DFT results

According to DFT (PBEsol), a neutral vacancy on the Sb sublattice (V_Sb) (site 4 of 5) in ordered Ga0.8Al0.2Sb (Cm) (30 atoms/cell) has a mean outward shift of the defect site's first shell of neighbours of -0.512 Å and a largest shift of a host atom of 0.778 Å.